First-principles data

Ge(110) surface with each topmost Ge atom bonded to one H atom, etch step (*Ge)(*GeH)2Ge• + CH3F(g) → (*Ge)(*GeH)2GeF + CH3(g) (the dangling bond taking F from CH3F), 1.36 nm² supercell by HSE06-D3(BJ)//r²SCAN+rVV10 (remark: its k-points omit Γ, so the gap may be too wide) -> theoretical gap of the thin slab with its surface states (before the step) 1.14 eV, highest occupied level of the slab (before the step, relative to vacuum) -5.04 eV, lowest unoccupied level of the slab (before the step, relative to vacuum) -3.90 eV, theoretical gap of the thin slab with its surface states (at the transition state) 1.12 eV, theoretical gap of the thin slab with its surface states (after the step, with any gaseous product gone) 2.48 eV, highest occupied level of the slab (after the step, with any gaseous product gone, relative to vacuum) -5.35 eV
a-SiO2 (4.1 F/nm²), etch step (*O)SiF3 + *Si-F → *O-*Si + SiF4(g) (SiF4 leaving, with a neighbour's F; once the site has reacted with 2 HF), four-coordinate Si site, Si-F = 1.56/1.57/1.57 Å and Si-O = 1.60 Å in the initial state, 1.60 Å bond dissociates, 1.45 nm² periodic cell by HSE06-D3(BJ)//r²SCAN+rVV10 (remark: one edge is a state of the slab's back; one patch of a glass that a learned potential made; one site of one small amorphous model; the surface is metastable, as it has a lower form) -> theoretical gap of the thin slab with its surface states (before the step) 7.71 eV, highest occupied level of the slab (before the step, relative to vacuum) -9.68 eV, lowest unoccupied level of the slab (before the step, relative to vacuum) -1.97 eV, theoretical gap of the thin slab with its surface states (at the transition state) 7.26 eV, theoretical gap of the thin slab with its surface states (after the step, with any gaseous product gone) 7.43 eV, highest occupied level of the slab (after the step, with any gaseous product gone, relative to vacuum) -9.62 eV
NH2/NH-terminated β-Si3N4(0001) (6.0 and 6.0 nm⁻², respectively), reaction N-H* + AlBr3 → N-AlBr2* + HBr (first ligand exchange), 1.50 nm² surface cell by HSE06-D3(BJ)//r²SCAN+rVV10 -> theoretical gap of the thin slab with its surface states (before the step) 4.14 eV, highest occupied level of the slab (before the step, relative to vacuum) -4.86 eV, lowest unoccupied level of the slab (before the step, relative to vacuum) -0.72 eV, theoretical gap of the thin slab with its surface states (after the step, with any gaseous product gone) 4.77 eV, highest occupied level of the slab (after the step, with any gaseous product gone, relative to vacuum) -6.19 eV, lowest unoccupied level of the slab (after the step, with any gaseous product gone, relative to vacuum) -1.42 eV
Cl/Si(100)-(2×1) with Cl-Si-Si-Cl dimers, etch step (*O)(*Si)(*SiCl)SiCl + Cl(g) → (*Si)(*SiCl)SiCl2 + *O• (Cl• breaking the Si-O back bond, from the Si side; O inserted in one of its back bonds), 1.18 nm² supercell by HSE06-D3(BJ)//r²SCAN+rVV10 (remark: its k-points omit Γ, so the gap may be too wide) -> theoretical gap of the thin slab with its surface states (before the step) 2.16 eV, highest occupied level of the slab (before the step, relative to vacuum) -6.61 eV, lowest unoccupied level of the slab (before the step, relative to vacuum) -4.45 eV